r²SCAN run on CeOs4As12 (space group Im-3) finished: compression modulus = 145 GPa
r²SCAN+rVV10 run on BaMg2Bi2 (space group Fddd) finished: splitting of the top two valence bands = 0.08 eV